At the r²SCAN level, an O atom (bonded to 1 In and 2 Ga at 1.86 to 2.10 Å) in amorphous InGaZnO₄ cooled from the melt at 3 K/ps (quenched sample no. 7, free of defects) (remark: such values missed their lab check; a learned potential made the glass) shows a C_Q(¹⁷O) of 4.78 MHz and an electric field gradient asymmetry parameter of 0.33.